Calculated properties

PBEsol gives N8 Ti1 Zn4 Zr3 in P3m1, no. 156 a bulk modulus B of 191 GPa.
r2SCAN+rVV10 predicts that B1 C8 P1 Si8 in P3m1, no. 156 has a bulk modulus B of 220 GPa.